Computed values

At the rSCAN level, Ba<sub>3</sub>SrS<sub>6</sub> (#44) (remark: doubtful: it includes the strain energy of another functional's geometry) shows an energy of mixing ΔE<sub>mix</sub> (reference states: Ba<sub>2</sub>S<sub>3</sub> and Sr<sub>2</sub>S<sub>3</sub>, both in space group I41md) of 4.588 meV atom⁻¹.